Computed values

At the r2SCAN ΔSCF on r2SCAN+rVV10 geometries level, a surface Zr atom (bonded to 6 O, and to I of the adsorbate; 1.3 Å below the adsorbate-free surface's top heavy atom) beside reacted HI (split into I (on Zr) and H (on O)) on clean monoclinic ZrO2(-111) surface (coverage 0.75 per nm²) (remark: its lab check passed, but had no case like this; other products may be lower; less sure for a transition metal in a compound) shows a core-level Zr 3d5/2 binding-energy shift (relative to the substrate's own line) of -0.05 eV, an initial-state part of the Zr 3d5/2 shift (relative to the substrate's own line) of 0.03 eV and a final-state (screening) part of the Zr 3d5/2 shift (relative to the substrate's own line) of -0.08 eV.